DFT results

When Pd7Se4(010) deposited on Bi2Se3(0001) is calculated with r2SCAN+rVV10, the shortest distance across is 2.40 Å and the interface dipole is 0.01 eV.
We ran r2SCAN+rVV10 with HSE06 band edges on monolayer PbI2 on PdBi2 (remark: this method failed a lab check: a barrier's change between two contacts, against spectra) and found that its hole barrier is 2.889 eV.
When crystalline Ta3ZrN4 on amorphous HfO2 with 2 O/nm² between them is calculated with r2SCAN meta-GGA (remark: a learned potential made the glass; this method failed its lab check), the effective work function is 4.984 eV.
When SrBiO3(10-1) deposited on AlSb(110) is calculated with r2SCAN+rVV10, the work of separation is 2.29 J/m², the shortest distance across is 1.72 Å and the interface dipole is -1.26 eV.
When 1L SnS2 on a RuAl(110) electrode is calculated with r2SCAN+rVV10 with HSE06 band edges (remark: the sheet didn't stay whole; this method failed a lab check: a barrier's change between two contacts, against spectra), the electron barrier is 0.735 eV and the hole barrier is 1.728 eV.
We ran r2SCAN+rVV10 on Nd(0001) deposited on YH2(111) and found that its work of separation is 1.79 J/m², its shortest distance across is 2.35 Å and its contact potential is 0.47 eV.
We ran r2SCAN with HSE06 band edges on Ru2B3 on c-BN(001) (remark: this method failed its lab check) and found that its electron barrier is 3.25 eV and its hole barrier is 2.53 eV.
We ran r2SCAN+rVV10 on Ti2N(210) deposited on ZnO(10-10) (remark: this method failed a lab check: work of separation) and found that its work of separation is 2.82 J/m².
We ran r2SCAN with HSE06 band edges on largely disordered CdTa on amorphous ZrO2 with 7 O/nm² between them (remark: a learned potential made the glass; doubtful) and found that its hole barrier is 3.846 eV.
When Ba3MgNb2O9(01-11) deposited on tetragonal GeO2(100) is calculated with r2SCAN+rVV10, the work of separation is 1.24 J/m², the shortest distance across is 1.87 Å and the interface dipole is -2.50 eV.
When CuAl2(101) deposited on NiO(100) is calculated with r2SCAN+rVV10 (remark: this method failed a lab check: work of separation), the work of separation is 1.78 J/m².
We ran r2SCAN+rVV10 with HSE06 band edges on Fd-3m ZnAl2S4(100) on P3121 GeO2(10-11) and found that its valence offset (film less substrate) is 2.25 eV and its conduction offset (film less substrate) is 0.23 eV.
We ran r2SCAN+rVV10 on Ru(0001) on top of TaN-terminated TaN(0001) (ε-TaN structure) and found that its work of separation is 3.08 J/m², its work of adhesion (at most twice the metal's surface energy) is 3.08 J/m², its contact angle is 93 degrees and its spacing is 2.01 Å.
When TaAs(103) deposited on Bi2In4S9(100) is calculated with r2SCAN+rVV10 (remark: this method failed a lab check: work of separation), the work of separation is 0.46 J/m².
When PaAs(100) deposited on InP(100) is calculated with r2SCAN+rVV10 (remark: this method failed a lab check: work of separation), the work of separation is 1.72 J/m².
We ran r2SCAN with hybrid band edges on amorphous Ti0.8La0.2O1.9 on monolayer MoS2 (remark: a learned potential made the glass; this method failed its lab check) and found that its electron barrier is 1.113 eV and its hole barrier is 1.63 eV.